First-principles data

| compound | case | method | dipole moment μ [D] |
|---|---|---|---|
| gaseous TiOCl2 | name: dichlorooxotitanium | ωB97M-V without VV10//ωB97X-D3(BJ) | 0.58 |